According to a mean-field microkinetic model on rev-vdW-DF2 (worse than guessing on published processes), the Pt(CH₃)₂(CO)₂/Si₂H₆ thermal ALD process for PtSi on Si-terminated PtSi(011) (b < a < c) (doses: 10 Pa for 2 s then 100 Pa for 10 s, with 5 s purges) (remark: this model missed its lab check; growth from the precursor alone may be false; the model has no sink for the precursor's carbon, so any that stays limits growth; saturation is unsure, as dense layers rebuild the surface; no growth of PtSi, with solid C favoured; that may be false, as this functional puts deposition too far uphill; not yet steady) has a net number of Pt atoms deposited per unit area per cycle at 200 °C of 0.011 atoms/nm² and a net number of Si atoms deposited per unit area per cycle at 200 °C of 0.011 atoms/nm².